{"compound": "adsorbed Ag monomer on compressively strained Cu(100) (1.5%, biaxial)", "method": "r2SCAN+rVV10", "minimum adatom–Cu distance at the TS of the lowest-barrier hop [angstrom]": 2.47, "height above the topmost atom of the clean surface at the saddle point of the lowest-barrier hop [angstrom]": 2.07, "Bader charge in the transition state (TS) of the easiest hop [e]": -0.01, "adatom local spin magnetic moment, magnitude, by Hirshfeld analysis at the saddle of the minimum-barrier hop [μ_B]": 0.00}